DFT results

Compound  System  Functional  Remark  Result
unsupported (100) nanosheet comprising 6 cationic layers of orthorhombic Pca21-Hf0.5Zr0.5O2  polar axis c, Hf and Zr in alternate planes, 1×2 cell, bare, doped with 1 Y for Hf and 1 interstitial H per 51 Å² cell, dopants in the middle layers  LDA on r2SCAN+rVV10 geometries  not checked against measurements; the doped film is only metastable  dissolution energy of bixbyite Y2O3 and H2O in the host, releasing monoclinic HfO2 -0.055 eV per Y
substrate-free HfO2 film 6 cation layers thick, cut parallel to the (-111) plane of the monoclinic P21/c crystal  Hf-site Y doping in the second metal layer, 2 Y and 1 vacant O site per 44 Å² of film, uncapped  r2SCAN+rVV10  not checked against measurements; includes a move of the O vacancy to the surface  E_sol (from bixbyite Y2O3, releasing m-HfO2) 0.283 eV per Y; vacuum-level step change ΔΔE_vac (doped minus undoped, dopant side minus opposite side) -0.84 eV